{"formula": "Zn3AuCu2La3Mg3", "sg": "Imm2", "xc": "r2SCAN+SOC", "mean atomic volume [Å³/atom]": 21.5}
{"formula": "Al4GaAs5", "sg": "I-4m2", "xc": "HLE16", "calculated lowest direct band-gap energy E_dir [eV]": 1.854}
{"formula": "TiZr2S3H3Br3", "sg": "Cm", "xc": "rVV10", "calculated VBM–CBM gap [eV]": 1.32}
{"formula": "elemental fluorine (F)", "sg": "C2/m", "xc": "r2SCAN+D3(BJ)", "remark": "doubtful", "unit-cell edge length a [Å]": 5.278, "cell length b [Å]": 3.101, "length of lattice vector c [Å]": 3.921, "crystallographic density Dx [g/cm3]": 2.217, "average nearest-neighbor distance [Å]": 1.399, "shortest center-to-vertex distance in the F coordination polyhedron [Å]": 1.399, "experiment": "F2 (solid): density 1.9 g/cm³"}